We ran GGA-PBEsol on Cd substituting for Ag (site 1 of 2) in Ag4CuAl5 (P-6m2) (8.33% Cd) and found that its density of states within about 0.4 eV of the Fermi level is 0.283 states/eV per atom. When neutral antisite carbon on the aluminum sublattice (CAl) in trigonal titanium niobium aluminum carbide TiNbAlC (P3̄m1) (32-atom simulation cell) is calculated with GGA-PBE, the mean outward shift of the defect site's first shell of neighbours is -0.005 Å and the largest shift of a host atom is 0.115 Å. When a thin film exposing the (001) face of PdAl intermetallic (~7 Å thick, outermost Al replaced by Hf) is calculated with GGA-PBEsol, the work function is 3.7 eV. When orthorhombic silver gold sulfide AgAuS (Cmcm) is calculated with PET-OMat-S+D3(BJ) (machine-learned potential), the volume is 20 Å³ per atom. When TaWMoP3 (Amm2) is calculated with r2SCAN+rVV10, the density of states within about 0.4 eV of the Fermi level is 0.390 states/eV per atom. We ran PBE+D3(BJ) on MoSSe (P-3m1) and found that its energy of formation is -0.8 eV per atom. When Sb substituting for Te (next to 3 Hg and 1 Mg) in MgHgSeTe (R3m) (1 in 8) is calculated with PET-OMat-S (machine-learned potential), the substitution energy is 1.0 eV. We ran GGA-PBEsol on a substitutional antimony impurity at the tellurium site (SbTe) in trigonal cobalt nickel telluride CoNiTe₂ (P3̄m1) (dopant: Sb, 5.56%) and found that its density of states within about 0.4 eV of the Fermi level is 0.804 states/eV per atom. We ran GGA-PBE on rhombohedral PbSnSSe(112̄0) surface (R3m) (4.3 Å thick) and found that its surface energy is 0.1 J/m². When bulk Si (Fd-3m) is measured, the smallest direct gap is 3.4 eV (300 K). We ran GGA-PBEsol on diamond cubic Si(001) surface (hydrogen-terminated film, 9.5 Å thick) and found that its computed smallest direct gap is 1.177 eV. Experimentally, TiN (Fm-3m) has a work function of 3.74 eV (approximate value). We ran GGA-PBE on the (110) surface of rock-salt TiN (Fm-3m) (10.5 Å film) and found that its work function is 3.1 eV. When rhombohedral In₄AlP₃As₂(112̄0) surface (R3m) (4.2 Å thick) is calculated with PET-OMat-S (machine-learned potential), the surface energy is 0.4 J/m².